DFT results

Compound	Space group	System	Theory	Remark	Effective mass of electrons [m_0]
ZnSnO3	R3c	+2% biaxial strain in the (0001) plane	PBE+D3(BJ)	-	0.17
Cu₂InGaO₄	P2/m	-	PBE+U	-	0.41
La₂CdSnO₆	P2₁/c	+1.2% shear strain between [100] and [010]	DFT-PBEsol	-	0.60
2H-SnS₂	P-3m1	-0.8% biaxial strain in the (0001) plane	GLLB-SC	-	0.42
HfSiC₂	P6₃mc	-0.8% biaxial strain in the (0001) plane	DFT-PBEsol	-	0.29
YScGaN₃	C2/m	-	MS2	-	0.39
CdTeMoO₆	P-42₁m	-	rev-vdW-DF2	-	1.56
ordered MoS₀.₇₅Se₁.₂₅	Pm	-1% uniaxial strain along [100]	PBE+D3(BJ)	doubtful	0.56
MgCd₂S₃	Imm2	on the lattice of MgCd2Se3	SCAN	-	0.19
Cd2ZnS3	I-4m2	+1% uniaxial strain along [100]	DFT-r2SCAN	-	0.17
PbSrHf₂O₆	Amm2	-	DFT-PBE	-	0.96
CaCl2-type CaBr2	Pnnm	-1.2% biaxial strain in the (100) plane	vdW-DF-cx	-	0.81
CdP₂SnS₆	R-3	R-3 order with 100% unlike pairs	rev-vdW-DF2	-	0.48
GaAl₂N₃	P3m1	+2% uniaxial strain along [0001]	DFT-PBE	-	0.23
Nb₂S₅	Pmmn	-	rev-vdW-DF2	-	0.61
ScAl2B2N5	R3m	-	DFT-r2SCAN	doubtful	5.63
Zn₂GeSiN₄	P2₁	-	DFT-PBEsol	-	0.26
GaNbO₄	P2/m	-	DFT-PBEsol	-	0.54
InGa₂Al₃N₆	Cm	+1.2% biaxial strain in the (010) plane	PBE+D3	-	0.22
GeBi₂Te₄	-	sheet, -1.6% uniaxial strain in its plane, at right angles to a shortest lattice vector	GLLB-SC	-	0.14
Pb₂ZrHfO₆	R3m	-	DFT-PBE	-	0.36
HfSnS₂Se₂	P3m1	-	optB88-vdW	-	0.41
MgPbHfTiO₆	Amm2	at 6 GPa	optB88-vdW	-	0.91
LiAlTi₂O₆	Pmm2	-	DFT-r2SCAN	doubtful	2.95